First-principles data

With DFT-HSE06, we obtain for an O vacancy with added H near the interface of amorphous HfO2 on amorphous SiO2 (0.8 Å into the amorphous SiO2 from interface 1) (remark: one site in one model; shallow levels aren't counted; the passivant doesn't stay bonded at the defect; includes a wider rearrangement of the stack) a stable charge state at the VBM of amorphous HfO2 of 3 e and a defect charge state with the Fermi level at the conduction band edge of amorphous HfO2 of -1 e.